r2SCAN run on amorphous InGaZnO4 generated with a cooling rate of 270 K/ps, O atom (bonded to 2 In, 1 Ga and 1 Zn; to 2 In and 1 Ga without the defect; 2.05 Å from the defect) at an O vacancy holding one H (charge -1; as H on metal; the missing O was bonded to 1 In, 1 Ga and 1 Zn; nearest metals Zn at 1.5 Å, Ga at 2.0 Å, In at 2.8 Å, In at 3.2 Å and Ga at 3.3 Å) (remark: not checked against measurements; a learned potential made the glass; it may ionize in a larger cell; metals trap two of the electrons, and in HSE06 such forms are almost never as stable as charge +1; without the cell's charged background, about 0.2 eV higher per unit of positive charge; with the core hole its sign may differ) finished: initial-state ΔBE(O 1s) vs. the O mean in the defect-free film = -0.33 eV, ΔEB(O 1s, initial state) with respect to the same site in the defect-free cell = -0.33 eV